Calculated properties

HSE06 predicts that BaMg (P4/mmm, no. 123) has a density of states within about 0.2 eV of the Fermi level of 0.702 states/eV per atom and a mean Fermi velocity of 6.019 10⁵ m/s.

optPBE-vdW gives the (110) face of HfZr₃NbN₅ (I4mm, no. 107) (9.0 Å thick film) (remark: doubtful: the cells may differ in a second way, such as a distortion that only some of them made, so their differences needn't come from the stated change) a density of states within about 0.2 eV of the Fermi level of 0.308 states/eV per atom.